An O atom (bonded to 2 In and 1 Zn at 1.93 to 2.07 Å) in amorphous InGaZnO4 (cooled at 270 K/ps) (defect-free, quenched sample 8) was studied in r2SCAN with semicore states (remark: such values missed their lab check; a learned potential made the glass), where its ¹⁷O quadrupolar coupling constant C_Q equals 4.37 MHz.

Within HSE06-D3(BJ)//r2SCAN+rVV10, tricarbonyl(1,3-cyclohexadiene)ruthenium adsorbed on amorphous SiO2 with 4.1 OH per nm² (1.45 nm² cell) (remark: not checked against measurements; one patch of a glass that a learned potential made; the slab has a lower form) is found to have a molecular adsorption energy (negative if bound) of -1.04 eV.